Simulation summary

Crystal  System  Method  Remark  Transition-state energy relative to the adsorbed state [eV]  ΔE‡ measured from the infinitely separated reactants [eV]  Reverse activation energy from the adsorbed products [eV]  Overall kinetic barrier for reaction and desorption (largest cumulative climb between any state and a later one) [eV]
Si(110) surface covered with adsorbed chlorine  reaction SiH4(g) + Cl* → H* + SiH3Cl(g) (exchange with a surface group; the two bonds swap partners) at a surface Si atom, 1.25 nm² supercell  ωB97M-V//r2SCAN+rVV10 with a CCSD(T) cluster correction  not checked against measurements; includes the strain of a crowded layer  2.44  2.25  2.98  2.44